DFT results

Zn<sub>4</sub>GeSi<sub>3</sub>N<sub>8</sub> [P-4] was studied in mBJ, where its directionally averaged hole effective mass (harmonic mean) equals 1.635 mₑ.
Within MACE-MPA-0 (machine-learned potential), NbScPb<sub>2</sub>O<sub>6</sub> [Amm2] (remark: without LO-TO splitting) is found to have a highest Γ-point phonon frequency of 696 cm^-1.
Ga<sub>2</sub>InScO<sub>6</sub> [P-3m1] was studied in PBE, where its elastic stiffness c13 equals 124.9 GPa, its elastic stiffness c33 equals 253.0 GPa, its elastic stiffness c44 equals 93.89 GPa, its Poisson's ratio (Voigt–Reuss–Hill average) equals 0.306, its speed of sound (longitudinal, polycrystalline) equals 7.003 km/s and its v<sub>t</sub> (polycrystal) equals 3.700 km/s.
ordered Na<sub>0.5</sub>Li<sub>0.5</sub>Cl [P4/mmm] was studied in LDA, where its elastic stiffness c13 equals 14.82 GPa, its elastic stiffness c33 equals 74.38 GPa, its elastic stiffness c44 equals 16.73 GPa, its Poisson's ratio (Voigt–Reuss–Hill average) equals 0.247, its speed of sound (longitudinal, polycrystalline) equals 5.264 km/s and its v<sub>t</sub> (polycrystal) equals 3.051 km/s.
Within PBEsol, GeSiN2O [Cm] (+0.5% uniaxial strain along [100]) is found to have an atomic volume of 13.0 Å3/atom.
Within PBEsol, half-Heusler NiDySb is found to have a net magnetization of 1.65 μ_B/atom.
Within PBEsol, BiSr [Cmcm] (under an applied pressure of 6 GPa) is found to have an atomic volume of 31.1 Å3/atom.
TiCrCN [P4/mmm] was studied in PBEsol (remark: not the ground state), where its electronic DOS in a window of about ±0.2 eV centered on the Fermi energy equals 0.626 states/eV per atom, its mean carrier speed at the Fermi energy equals 3.389 10⁵ m/s, its near-E<sub>F</sub> spin polarization equals 46.09 % and its maximum local spin moment equals 1.605 Bohr magnetons.
Al<sub>4</sub>HgMgO<sub>8</sub> [F-43m] was studied in PBEsol, where its formation energy per atom equals -2.66 eV per atom.
AlNi<sub>2</sub>W [Fm-3m] was studied in r2SCAN, where its electronic DOS in a window of about ±0.2 eV centered on the Fermi energy equals 0.593 states/eV per atom and its mean carrier speed at the Fermi energy equals 4.121 10⁵ m/s.
Within PBE+D3(BJ), CuInI4 [R-3m] (+1.5% biaxial strain in the (0001) plane) is found to have an electronic DOS in a window of about ±0.4 eV centered on the Fermi energy of 0.798 states/eV per atom, a ΔE vs. the undeformed cell of 2.320 meV/atom and an average of the two in-plane principal stresses (tension taken as positive) of 0.699 GPa.
Within PET-OMat-S (machine-learned potential), CrSb<sub>2</sub> [Fdd2] ((010) plane strained biaxially by +3%) is found to have a ΔE vs. the undeformed cell of 12.82 meV/atom and an average of the two in-plane principal stresses (tension taken as positive) of 2.802 GPa.